Computed values

compound; space group; system; functional; remark; result
initially bare Cu(111), then modified (added I: 4.6 per nm²); -; recoil ejection of CuI from the surface, kick along the outward normal to the group CuI as a whole with ligands that it shared with its neighbours, which has 9 Cu-Cu and 2 I-Cu bonds to the surface and whose Cu lies 2.22 Å below the highest atom, 0.66 nm² cell at 0 K, one trajectory after a recoil of 6.109 eV; r2SCAN molecular dynamics; -; "change in CuI height from 0 to 190.18 fs 3.58 Å; change in CuI height from 0 to 226.05 fs 4.06 Å; change in CuI height from 0 to 261.74 fs 4.50 Å; change in CuI height from 0 to 309.57 fs 5.04 Å; change in CuI height from 0 to 363.38 fs 5.55 Å; change in CuI height from 0 to 429.15 fs 6.00 Å"
H at an interstitial site in amorphous In-Ga-Zn oxide (In:Ga:Zn = 2:3:1 at. ratio); -; structure 2, 174 atoms per cell; HSE06 (relaxed in HSE06) + transition-state theory with r2SCAN prefactors; "a learned potential made the glass; the activation energy is too high, to judge by measurements"; "log10 of the defect diffusion coefficient in cm²/s for charge state +1 at 100 °C -21.7; log10 of the defect diffusion coefficient in cm²/s for charge state +1 at 200 °C -17.4"
a-InGaO (In:Ga = 3:1); -; "H atom (neighbours In at 1.97 Å (which has 5 O), In at 2.12 Å (5 O), In at 2.38 Å (5 O); nearest O at 2.60 and 2.62 Å) at an O vacancy holding one H (charge +1; as H on metal; the missing O was bonded to 4 In; nearest metals In at 2.2 Å, In at 2.3 Å, In at 2.3 Å, In at 2.4 Å and In at 3.6 Å)"; HSE06 on r2SCAN geometries; "such values missed their lab check, which had only other elements; a learned potential made the glass"; "²H NMR quadrupolar coupling parameter C_Q -0.024 MHz; EFG asymmetry parameter η 0.58"
an interstitial O2 molecule in amorphous In-Ga-Zn oxide (In:Ga:Zn = 2:1:3); -; at a site beside a void where it rests at charge 0 as a triplet O2 molecule, with O bonded to Zn at 2.28 Å, and O bonded to Zn at 2.19 Å; DD-PBE0; "a learned potential made the glass; not checked against measurements, and a related check on crystals missed; one site in one model"; trap depth Ec − Et (-2/-1) 0.83 eV
AlN (000-1) surface, H-covered; -; reaction NH2(g) + H* → NH3(g) (abstraction by a radical) at a surface N atom, one top atom in four left bare, the rest capped with H, 1.00 nm² cell; r2SCAN+rVV10; -; "saddle-point distance R(N···H) of the bond formed in the reaction 1.26 Å; TS bond length of the scissile N-H bond 1.25 Å; lower bound on the imaginary frequency of the transition state 1350 cm^-1"
gas-phase dissociative electron attachment e⁻ + La(OEt)3 → La(OEt)2 + OEt⁻; -; -; r2SCAN-D4//ωB97X-D3(BJ); not checked against measurements; 0 K thermochemical limit for the reaction 2.84 eV
clean silicon (111) surface with its 2×2 adatom–rest-atom reconstruction; -; C atom (bonded to 3 H and C) of intact adsorbed EtSH, adsorbate coverage of 0.65 per nm²; HSE06 ΔSCF on r2SCAN+rVV10 geometries; "its lab check passed, but had no case like this; the real surface's full reconstruction is left out; at best metastable, as a reacted form is lower"; C 1s binding energy (referenced to the vacuum level of the adsorbate-free surface, calibrated to one measured line) 290.49 eV
In1 N1; -; Ti_In center, defects of charge +1 at 1×10²⁰ cm⁻³, no scattering by free electrons or holes, mean over crystal directions; HSE06 (partly with r2SCAN force constants) + T-matrix and Boltzmann transport; "the same calculation in r2SCAN missed its lab check on dopants that give free carriers; the defect's scattering is probably a little low; from a small supercell, whose images affect the defect strongly"; "κL (300 K, boundary MFP 20 nm) 10.4 W m-1 K-1; κL (300 K, boundary MFP 100 nm) 23.1 W m-1 K-1; κL (300 K, boundary MFP 1000 nm) 45.7 W m-1 K-1"
a-InGaO (In:Ga = 1:5); -; "O atom (bonded to 3 Ga; 3.72 Å from the defect) at an O vacancy holding one H (charge +1; as H on metal; the missing O was bonded to 3 Ga; nearest metals Ga at 1.9 Å, Ga at 2.1 Å, Ga at 2.4 Å, Ga at 3.4 Å and Ga at 3.6 Å)"; DFT (r2SCAN); "not checked against measurements; a learned potential made the glass; includes a lasting rearrangement of the glass; without the cell's charged background, about 0.2 eV higher per unit of positive charge; with the core hole its sign may differ"; "initial-state ΔBE(O 1s) vs. the O mean in the defect-free film 0.47 eV; O 1s binding energy shift without final-state effects, relative to the same atom in the absence of the defect -0.14 eV"
V_N near the interface of coherently strained Al0.5Ga0.5N on GaN(0001); -; in GaN, 4.2 Å from interface 1 (GaN (0001), Ga face, against Al0.5Ga0.5N), 4 Ga neighbours; hybrid DFT (HSE06); "one site in one model; this method missed its lab check"; "trap energy ET − EV for the +1/0 transition, with respect to the Al0.5Ga0.5N valence band 3.54 eV; thermodynamic transition level (+1/0), energy below the conduction band edge of Al0.5Ga0.5N 0.61 eV; trap energy ET − EV for the 0/-1 transition, with respect to the GaN valence band 3.16 eV; thermodynamic transition level (0/-1), energy below the conduction band edge of GaN 0.05 eV; trap energy ET − EV for the 0/-1 transition, with respect to the Al0.5Ga0.5N valence band 3.60 eV; thermodynamic transition level (0/-1), energy below the conduction band edge of Al0.5Ga0.5N 0.55 eV"
tetragonal Hf1 O4 Si1; I41/amd; nearest-neighbor B_Si–N_O pair, charge +3, spin 1/2, about C1 symmetry, nucleus: B with 4 O at 1.41 to 1.62 Å, part of the defect, 2.82 Å from the atom with the most spin; hybrid DFT (HSE06); -; "nuclear quadrupole coupling constant of ¹¹B -2.00 MHz; EFG asymmetry parameter η 0.56; spin-up minus spin-down electron count in the atom's Voronoi cell 0.000 electrons"
H3PO4-mediated Sn–O bond scission in the SnO2 model cluster SnF3-OSn(OH)3 in water; -; 3 additional explicit waters, etchant concentration 1 mol L⁻¹, via initial coordination of the entering ligand to the metal, not the lowest route located; ωB97M-V/C-PCM//B3LYP-D4; "this method missed its lab check; rough, as a constrained structure stands in for a saddle; the metal has fewer neighbors than in many solids, so may react far more easily than its film; the metal may hold too few waters; ωB97M-V's barriers on metals are below measured ones; forms with a further bridge, which can be much lower, were left out"; ΔG‡(25 °C, largest rise from reactants or any earlier minimum) 74.8 kJ mol⁻¹
reaction Ni(iPr-dad)2* → Ni(iPr-dad)* + iPr-dad* on Ni/Si-terminated NiSi(111) precovered with 3.9 Cl per nm²; -; 1.54 nm² cell, iPr-dad: 1,4-diisopropyl-1,4-diazabutadiene; rev-vdW-DF2; "this method missed its lab check on clean surfaces' barriers; includes a transfer of charge that depends on the cell, and is probably overstated; the search may have missed a lower arrangement of the layer"; barrier height from the adsorbed reactant to the transition state 1.82 eV
a single Al adatom on Mo(110) under 1.5% of biaxial compression; -; -; r2SCAN+rVV10; -; "d_min(adatom–Mo) at the saddle point of the lowest-energy hopping path 2.54 Å; saddle-point height over the outermost atom of the clean surface, lowest-energy hopping path 2.06 Å; QTAIM (Bader) charge at the saddle point of the lowest-barrier hop 0.60 e; adatom spin moment magnitude (Hirshfeld) at the lowest-barrier hopping saddle point 0.00 Bohr magnetons"
the aqueous conversion of [VF(OH)3(H2O)]⁻ (trigonal bipyramidal, triplet) to [VF(OH)3]⁻ (tetrahedral, triplet); -; balanced by liquid water; ωB97M-V/SMD//B3LYP-D4 with no outer waters; not checked against measurements; Gibbs energy change under standard-state conditions at 25 °C 17.3 kJ mol⁻¹
COOH on Ir(111) in the presence of preadsorbed Cp (1.9 × 10¹⁴ cm⁻²); -; A = 1.61 nm²; rev-vdW-DF2; "this method missed its lab check on clean surfaces; the layer has a lower arrangement that the search missed"; reaction energy to form it from the gases H2O, CH4 and H2 1.03 eV
O transfer to the surface (WOCl4* → WCl4* + O*) on the Si-terminated (112) slab of tetragonal WSi2 with a preadsorbed W layer of 18.5 atoms nm⁻²; -; A = 1.24 nm²; r2SCAN+rVV10//rev-vdW-DF2; "the same calculation in rev-vdW-DF2 missed its lab check on clean surfaces' barriers; the barrier may be far too high, as the path may not begin at the reactant's lowest pose; the saddle has no imaginary mode on a rigid slab; the layer is metastable; the clean surface was searched harder than the layer; the clean surface's value is doubtful; further bonds break past the saddle"; change in transition-state energy from the clean surface, with both energies relative to the gas -5.80 eV
W_Ti at the coincidence-site interface between C54 TiSi2(001) and Ru(0001); -; 1 solute atom per 0.79 nm², 1:3 surface cell match, 29.9° rotation, Ru strained by 2% and 1.4%, a < b < c setting; DFT (r2SCAN); "not checked against measurements; an idealized interface, with no sites tried inside the Ru; the conductor would break within itself first"; substitutional-solute segregation energy to the TiSi2 fracture surface from bulk TiSi2 (negative for favorable segregation) 0.12 eV
bixbyite In2O3; Ia-3; Hf on In's site next to interstitial O, charge 0, spin 1/2, on the In site with 6 O at a mean 2.19 Å, about C1 symmetry, nucleus: In with 6 O at 2.13 to 2.27 Å, 3.11 Å from the atom with the most spin; PBEsol on HSE06 geometries; this charge is never the stable one; "quadrupolar coupling constant CQ of ¹¹⁵In 165 MHz; spin-up minus spin-down electron count in the atom's Voronoi cell -0.002 electrons"
TaC; Fm-3m; free-standing 0.62 nm diameter [100] nanowire, 12 atoms per repeat, as Ta6C6, 300 K, current along the wire; PBEsol + non-self-consistent spin-orbit coupling on rescaled r2SCAN geometries; not checked against measurements; "ballistic conductance at E − EF = -0.2 eV 3.00 G₀; ballistic conductance at E − EF = -0.1 eV 3.21 G₀; ballistic conductance at E − EF = +0.1 eV 3.63 G₀; ballistic conductance at E − EF = +0.2 eV 3.91 G₀"
HI* on Si-terminated NiSi2(111) precovered with 15.6 Si*/nm²; -; A = 1.15 nm²; RPBE//rev-vdW-DF2; "the same calculation in rev-vdW-DF2 missed its lab check on clean surfaces; an adsorbed state may be short-lived"; "E_ads (negative if bound) 0.10 eV; change in adsorption energy relative to the clean surface (positive = weaker binding) 0.03 eV"
sphalerite (ZnS); -; B_S center; hybrid DFT (HSE06); -; "zero-phonon transition energy for hole capture by the q = -1 defect 1.75 eV; relaxation energy for hole capture in charge state -1 0.59 eV; mean phonon energy ħω for hole capture at q = -1 30 meV; lower-bound estimate of the Huang–Rhys parameter S for hole trapping in charge state -1 19.6; classical hole capture barrier (q = -1) 0.57 eV; emission peak energy for radiative hole capture in charge state -1 1.16 eV"
solid Fe(C7H6N)(C5H5) (C7H6N has SMILES N#CC[c-]1cccc1); -; molecular crystal, SG P21/c, 4 f.u./primitive cell; rev-vdW-DF2; -; "average Fe–C bond length 2.032 Å; min. intermol. N-H dist. 2.46 Å; min. intermol. C-H dist. 2.67 Å; min. intermol. C-C dist. 3.42 Å; min. intermol. Fe-C dist. 4.37 Å"
a-InGaO (In:Ga = 1:2); -; "In atom (with a share of the trapped electrons; neighbours O at 2.11, 2.22, 2.31 and 2.45 Å; nearest metal Ga at 2.69 Å; 3.39 Å from the defect) at interstitial H (charge -1; as a hydroxyl; nearest metals Ga at 2.4 Å, Ga at 2.5 Å, Ga at 2.7 Å, Ga at 2.8 Å and In at 3.2 Å)"; LAK ΔSCF on r2SCAN geometries; "not checked against measurements; a learned potential made the glass; it may ionize in a larger cell; metals trap two of the electrons, and in HSE06 such forms are almost never as stable as charge +1; without the cell's charged background, about 0.2 eV higher per unit of positive charge"; In 3d BE shift vs. mean In BE of the defect-free film -0.82 eV
a-InGaO (In:Ga = 1:1); -; "O atom (neighbours Ga at 1.85 Å (which has 4 O), In at 2.00 Å (5 O), In at 2.03 Å (5 O); 2.68 Å from the defect) at an O vacancy holding one H (charge +1; as H on metal; the missing O was bonded to 3 In and 1 Ga; nearest metals Ga at 1.9 Å, In at 2.3 Å, In at 2.6 Å, In at 2.7 Å and Ga at 3.6 Å)"; LAK ΔSCF on r2SCAN geometries; "not checked against measurements; a learned potential made the glass; without the cell's charged background, about 0.2 eV higher per unit of positive charge"; O 1s BE shift vs. mean O BE of the defect-free film 0.38 eV
one H atom on free-standing graphene with a Stone-Wales defect; -; -; RPBE-D3(0) on r2SCAN+rVV10 geometries; "r2SCAN+rVV10 missed the one such barrier measured; bonds of the sheet break open; the atom probably desorbs more easily than it passes; partly strain, at r2SCAN+rVV10's lattice constant"; Ea for sheet penetration from the landing site 3.12 eV
rutile TiO2; P42/mnm; Cr_Ti center, net spin moment: 1 μB for charge +1, 2 μB for charge 0; DFT (r2SCAN); "depends on the cell's size; this method missed its lab check"; "trap level Et − Ev (0/+1) 0.53 eV; donor ionization energy (0/+1) 1.69 eV"
rutile TiO2 supercell (16 formula units) with 1 Sc and 1 P substituting for Ti atoms; -; stress-free monoclinic cell (Cm), most stable ordering examined, axes of the rutile prototype with a ≤ b, constant-strain values for one domain at 0 K; DFT (PBEsol); "the same calculation in r2SCAN+rVV10 missed its lab check; functionals disagree on whether it's polar; the cell is polar, so this may be a frozen ferroelectric's response; undoped rutile TiO2 comes out much too soft"; "lowest principal value of the static dielectric constant κ 163; middle principal value of the diagonalised static permittivity tensor 191; ε_static (largest eigenvalue) 379"
bare NiO(100) surface; -; ligand transfer O* + SF4 → O-SF3* + F*, which hands F to a top Ni atom (originally bonded to 5 O), cell area 1.38 nm²; transition-state theory on HSE06-D3(BJ)//r2SCAN+rVV10; "not checked against measurements; a lower path may exist"; "log10 r (r in s⁻¹ per free site) from the gas phase at 1 Torr, 150 °C 2.6; log10 r (r in s⁻¹ per free site) from the gas phase at 1 Torr, 250 °C 2.3; log10 r (r in s⁻¹ per free site) from the gas phase at 1 Torr, 350 °C 2.0; log10 k (k in s⁻¹) at 150 °C, starting from the adsorbed state 5.4; log10 k (k in s⁻¹) at 250 °C, starting from the adsorbed state 6.8; log10 k (k in s⁻¹) at 350 °C, starting from the adsorbed state 7.8"
pre-reactive complex for the protonolysis reaction TaBr5 + CH3CH2OH → Ta(CH3CH2O)Br4 + HBr in the gas phase; -; total electron spin 0; ωB97M-V//ωB97X-D3(BJ); not checked against measurements; enthalpy at 298 K with respect to the infinitely separated reactants -91.5 kJ mol⁻¹
monoclinic As2Te3; -; Ca_As center, Wyckoff position 4i, 3-fold coordinated by Te, average bond length 2.67 Å; hybrid DFT (HSE06); "a charge may not be stable; a further charge may be stable; this method missed its lab check"; "most positive thermodynamically stable charge state 1 e; lowest thermodynamically stable charge state -1 e"
monolayer of MoS2, then modified (S replaced by 2 O: 2.9 per nm²); -; recoil ejection of SO from the surface, individual trajectory after a 2.449 eV surface-normal kick toward the vacuum on SO as a whole, linked to the slab by 2 S–O bonds, its S located 0.87 Å below the uppermost atom, 1.40 nm² cell at 0 K; r2SCAN molecular dynamics; may be off, as the trajectory didn't conserve energy well; "potential energy change ΔV at 19.81 fs along the trajectory 0.71 eV; potential energy change ΔV at 40.81 fs along the trajectory 1.11 eV; potential energy change ΔV at 67.81 fs along the trajectory 1.43 eV; potential energy change ΔV at 103.81 fs along the trajectory 1.68 eV; potential energy change ΔV at 163.81 fs along the trajectory 1.75 eV; potential energy change ΔV at 394.8 fs along the trajectory 2.16 eV"